First-principles data

When tantalum incorporated at one Si lattice site 5.3 Å beneath the ZrSi₂(021) surface (Si-terminated) (cell axes ordered c < a < b, Ta displaced from the lattice site after relaxation) is calculated with rev-vdW-DF2, the Ta z-coordinate relative to the top atoms of the clean slab (positive towards vacuum) is -4.43 Å, the off-site displacement of Ta is 0.86 Å, the closest tantalum–silicon contact distance is 2.47 Å, the closest tantalum–zirconium contact distance is 2.76 Å, the QTAIM charge of Ta is 0.34 e and the greatest distance moved by a host atom is 0.30 Å.

When C on O's site next to F on O's site in bixbyite In2O3 (space group Ia-3) (charge 0, spin 1/2, about C1 symmetry, nucleus: In with 1 C at 2.11 Å and 4 O at 2.14 to 2.28 Å, 2.11 Å from the atom with the most spin) is calculated with PBEsol on HSE06 geometries (remark: this charge is never the stable one), the ¹¹⁵In nuclear quadrupole coupling constant is -419 MHz and the ∫(ρ↑ − ρ↓) dV over the atom's Voronoi cell is 0.007 electrons.

When rutile GeO₂ (P42/mnm) containing 7.5×10²⁰ cm⁻³ substitutional Mo on Ge sites (2.08% site fraction) (without spin-orbit coupling, periodic arrangement of neutral dopant atoms, undoped bulk r2SCAN cell dimensions) is calculated with r2SCAN meta-GGA (remark: not checked against measurements), the theoretical centroid of the second-lowest majority-spin Mo-d-derived gap state relative to E_VBM is 2.00 eV, the theoretical bottom of the second-lowest majority-spin Mo d level in the gap (above the valence band edge) is 2.00 eV, the theoretical top of the second-lowest majority-spin Mo d level in the gap (above the valence band edge) is 2.00 eV, the occupation of the second-lowest Mo d gap level in the majority-spin channel is 100 % and the share on Mo of the second-lowest majority-spin Mo d level in the gap is 70 %.

When the reactant complex of the gas-phase ligand exchange SnHCl + AlH3 → SnH2 + AlH2Cl (singlet) is calculated with r2SCAN-D4//ωB97X-D3(BJ) (remark: not checked against measurements), the H − H(separated reactants) at 298 K is -146.5 kJ mol⁻¹.

When Ir(PF₃)₄ on P-precovered Ir(111) (5.0 P/nm²) (slab cell with a surface area of 1.61 nm²) is calculated with rev-vdW-DF2 (remark: this method missed its lab check on clean surfaces; an adsorbed state may be short-lived; the clean surface was searched harder than the layer), the change in E_ads with respect to the pristine surface (positive = less strongly bound) is 0.67 eV.

When an In atom (bonded to 4 O; to 5 O without the defect; 3.52 Å from the defect) at two interstitial H from a split H2 (charge 0; as one H on metal and a hydroxyl; the metals nearest to either H are Zn at 1.7 Å, Zn at 1.8 Å, In at 2.7 Å, Zn at 2.7 Å and Zn at 2.7 Å) in amorphous In-Ga-Zn oxide (In:Ga:Zn = 5:1:6) is calculated with LAK on r2SCAN geometries (remark: such values missed their lab check, which had only other elements; a learned potential made the glass), the ¹¹⁵In NQCC (C_Q) is -101 MHz.

We ran r2SCAN-D4/SMD//B3LYP-D4 on the aqueous cleavage of the Si-O bond of Si(CH3)(OH)2-OH (a cluster model of a low-k organosilicate) by OH⁻ (3 additional explicit H₂O, etchant at 1 mol L⁻¹, associative reaction path) (remark: this method missed its lab check) and found that its relative Gibbs energy of the pre-reactive complex (25 °C, separated reactants as zero) is -4.9 kJ mol⁻¹, its G_rel of the 1st TS (forming Si–O bond, 25 °C, zero at separated reactants) is 46.0 kJ mol⁻¹, its ΔG of the adduct intermediate with respect to the separate reactants at 25 °C is 37.1 kJ mol⁻¹, its Gibbs energy of the Si–O cleavage transition state (TS2) at 25 °C measured from the reactants at infinite separation is 46.0 kJ mol⁻¹ and its ΔG_PC relative to isolated reactants (T = 25 °C) is -5.2 kJ mol⁻¹.

When AlH(CH₃)* on acac-precovered Al-terminated RuAl(100) (2.5 acac per nm²) (1.61 nm² cell, acac: acetylacetonate) is calculated with RPBE//rev-vdW-DF2 (remark: the same calculation in rev-vdW-DF2 missed its lab check on clean surfaces), the reaction energy for formation from Al(s) and CH₄(g) is 0.15 eV.

We ran r2SCAN meta-GGA on Ta substituting for Si at the coincidence interface of Si-terminated CoSi2(111) with Ta-terminated WC-type TaN(0001) (solute coverage 1 atom per 0.86 nm², 7:12 coincidence cell, 10.9° rotation, TaN strained -2.2% and -2.2%) (remark: not checked against measurements; an idealized interface, with no sites tried inside the TaN) and found that its lowest segregation energy, referenced to a substitutional site in bulk CoSi₂ (negative values favour segregation) is -0.54 eV.

When an O atom (bonded to 1 H at 0.98 Å, 1 Ga at 1.87 Å, 1 Zn at 2.22 Å and 1 In at 2.30 Å; bonded to the added H; 2.3 Å into the amorphous InGaZn4O7 from the interface) at a Zn vacancy with added H (charge +2; spin moment 1 μB; 2.5 Å into the amorphous InGaZn4O7 from the interface) in a stack of amorphous HfO2 on amorphous InGaZn4O7 is calculated with r2SCAN ΔSCF on HSE06 geometries (remark: atoms' shifts narrowly missed their lab check; one small model of the interface; the mean of any spin-split line; includes a wider rearrangement of the stack; atoms move off their sites; the passivant doesn't stay bonded at the defect), the E_B − ⟨E_B⟩ for O 1s (average taken inside the amorphous InGaZn₄O₇ without the defect) is 1.39 eV.

We ran r2SCAN meta-GGA on an O atom (bonded to 2 Ga and 1 Zn; 2.91 Å from the defect) at interstitial H (charge +1; as a hydroxyl; nearest metals Zn at 2.3 Å, Zn at 2.4 Å, Ga at 2.5 Å, Zn at 2.6 Å and Ga at 2.7 Å) in amorphous In-Ga-Zn oxide (In:Ga:Zn = 1:3:6) (remark: not checked against measurements; a learned potential made the glass; without the cell's charged background, about 0.2 eV higher per unit of positive charge; with the core hole its sign may differ) and found that its initial-state O 1s core-level shift (CLS) from the mean O binding energy in the defect-free film is 0.05 eV and its change in the atom's initial-state O 1s binding energy on introducing the defect is 0.23 eV.

When the Si_Zr–Sr_Zr complex in m-ZrO₂ (charge -1, spin 1/2, about C1 symmetry, nucleus: Si with 4 O at 1.62 to 1.69 Å, part of the defect, 3.07 Å from the atom with the most spin) is calculated with HSE06 hybrid DFT (remark: this charge is never the stable one; the isotropic part lacks core polarization), the isotropic HFCC of ²⁹Si is 11.8 MHz and the axial component b of the ²⁹Si hyperfine tensor (A∥ = a + 2b) is -0.48 MHz.

When an O vacancy (charge 0; 1.9 Å into the amorphous Al2O3 from the interface; nearest its centre are Al at 1.7 Å, Al at 1.7 Å and Al at 2.0 Å) in a stack of amorphous Al2O3 on β-Ga2O3(-201) is calculated with PBEsol on HSE06 geometries (remark: atoms' shifts narrowly missed their lab check; one small model of the interface; the glass has partly ordered), the initial-state Al 2p core-electron binding energy shift (ΔCEBE) induced by the defect on one atom lying 1.7 Å from its centre, the lower in value of 2 classes at that radius is 0.05 eV, the defect-induced initial-state Al 2p binding-energy shift for one atom 1.7 Å from the defect center (higher-valued of 2 site types at that distance) is 0.24 eV, the defect-induced initial-state Al 2p core-level shift for one atom 2.0 Å from the defect center is 0.17 eV, the defect-induced initial-state O 1s core-level shift for one atom 2.4 Å from the defect center is 0.28 eV, the defect-induced initial-state O 1s core-level shift for one atom 2.6 Å from the defect center is 0.14 eV and the defect-induced initial-state O 1s core-level shift for one atom 2.7 Å from the defect center is 0.05 eV.

When a Ga atom (bonded to 4 O; 3.52 Å from the defect) at interstitial H (charge +1; as a hydroxyl; nearest metals Ga at 2.4 Å, In at 2.6 Å, In at 2.7 Å, In at 3.0 Å and Ga at 3.1 Å) in amorphous ternary oxide containing indium and gallium in a mole ratio of 1 to 2 is calculated with HSE06 on r2SCAN geometries (remark: such values missed their lab check; a learned potential made the glass), the ⁷¹Ga quadrupolar coupling constant C_Q is -8.4 MHz.

We ran HSE06 hybrid DFT on a Hᵢ center in ZrSiO₄ (space group I4₁/amd, no. 141) (charge 0, spin 1/2, about C1 symmetry, nucleus: Si with 4 O at 1.60 to 1.69 Å, 3.87 Å from the atom with the most spin) (remark: this charge is never the stable one; the isotropic part lacks core polarization) and found that its smallest-magnitude principal value of the ²⁹Si hyperfine tensor is -6.19 MHz, its ²⁹Si hyperfine parameter A_2 (principal values ordered by magnitude) is -6.28 MHz and its ²⁹Si principal hyperfine coupling constant of largest magnitude is -7.75 MHz.

We ran HSE06 on r2SCAN geometries on an O atom (bonded to 3 Ga; 2.77 Å from the defect) (the higher in coupling of 2 such) at an O vacancy holding one H (charge +1; as H on metal; the missing O was bonded to 2 Ga and 1 Zn; nearest metals Ga at 2.0 Å, Ga at 2.0 Å, Zn at 2.6 Å, Ga at 3.1 Å and Ga at 3.3 Å) in amorphous ternary oxide containing gallium and zinc in a mole ratio of 5 to 1 (remark: such values missed their lab check; a learned potential made the glass) and found that its ¹⁷O C_Q is 6.39 MHz.